First-principles data

formula, symmetry, case, measured, functional, remark, result
(101)-oriented Li4IrO4 surface, I4/m, 9.8 Å thick layer, -, r2SCAN+D3(BJ)-ATM, not the ground state, electron affinity χ 3.32 eV
Ba2IrO3, Immm, "(100) surface, 7.7 Å film", -, BEEF-vdW, doubtful: it includes the strain energy of another functional's geometry, E_surf 0.97 J/m^2
WTe2, P-6m2, "sheet, 1L", "WTe2 (1T', 6-layer polytype): band gap = 0.06 eV (quantum spin Hall monolayer on bilayer graphene/6H-SiC, ARPES)", rVV10, -, calculated bandgap 1.02 eV
BaPtTe, P6_3/mmc, -, -, r2SCAN, -, length of lattice vector a 4.661 angstrom; lattice parameter c 9.320 angstrom
BeAl2Te4, I-4, -, -, DSH, -, calculated max. energy gap near EF 2.758 eV; calculated E_gap (HOMO-LUMO) 2.758 eV
SnSe2, R-3m, "sheet, number of layers: 2", bulk SnSe2 (P-3m1): band gap = 1.02 eV, r2SCAN, -, calculated bandgap 0.96 eV
MgCd3Se4, P-43m, -, -, PBEsol, -, Poisson's ratio (Voigt–Reuss–Hill average) 0.363; longitudinal sound velocity vl (polycrystalline) 3.758 km/s; polycrystalline transverse sound velocity 1.741 km/s; elastic-constant Debye temperature TD 192.9 K
NiZnAs, P4/nmm, -, -, LDA, -, density of states N(E) averaged over approximately EF ± 0.4 eV 0.464 states/eV per atom
(100)-oriented CaScSe2 surface, P4/nmm, 4.0 Å thick layer, -, HSE06, -, electron work function 2.54 eV
WIrCo2, -, "(010) film, about 9 Å thick ({10-10} on the underlying hexagonal axes)", -, r2SCAN, -, density of states N(E) averaged over approximately EF ± 0.2 eV 0.587 states/eV per atom; near-EF spin polarization -4.04 %; maximum local spin moment 1.281 μB
Cu2HgGeS2Se2, C2, "Bi on the Se site, 1 out of 8", -, optB88-vdW, doubtful: it includes the strain energy of another functional's geometry, substitution energy 1.28 eV
(010)-oriented double perovskite La2ZnIrO6 surface, -, 8.6 Å thick layer, -, PBEsol, -, electron work function 4.52 eV
VFe4AlSi2, R-3m, "Mo on the vanadium site, 1 out of 4", -, PBEsol, -, substitution energy 1.71 eV
BeGeP2, Fdd2, -, -, GW (G0W0@r2SCAN), -, strong optical absorption onset E_onset at 10 μm⁻¹ 3.305 eV; reflectance (589 nm) 28.34 %; 589 nm refractive index 3.277; imaginary part of the refractive index at 589 nm 0.000; 193 nm refractive index 2.222; imaginary part of the refractive index at 193 nm 3.156
In2Sb4Te9, Cm, -, -, HSE06+D3, -, CBM effective mass 0.20 m₀
WSSe, Pm, "sheet, number of layers: 2", -, r2SCAN+D3(BJ), doubtful, IP 5.30 eV